* Sr4SO3 [Pm-3m]: LAK (remark: doubtful: it includes the strain energy of another functional's geometry) mixing enthalpy with respect to Fm-3m SrO and Fm-3m SrS 224.2 meV atom⁻¹